| compound | symmetry | case | functional | longest Si bond length in the first coordination shell [Å] | strain perpendicular to the (001) plane [%] |
|---|---|---|---|---|---|
| SiGe | Cm | biaxial ε_∥ = +3%, (001) plane | PBE | 2.496 | -1.095 |
| PdIrTi₂Si₄ | Pm | biaxial ε_∥ = +3%, (001) plane | r²SCAN | 2.834 | -4.102 |